Simulation summary

| Formula | Symmetry | Theory | Result |
|---|---|---|---|
| RhRu3La2Si2P2 | C2 | r²SCAN | average nearest-neighbor distance around Ru (CN = 4) 2.361 Å; average nearest-neighbor distance around Rh (CN = 4) 2.395 Å |
| Pt3RuZr4Ge4 | Pm | r²SCAN | average nearest-neighbor distance around Ru (CN = 4) 2.503 Å; average nearest-neighbor distance around Pt (CN = 4) 2.561 Å |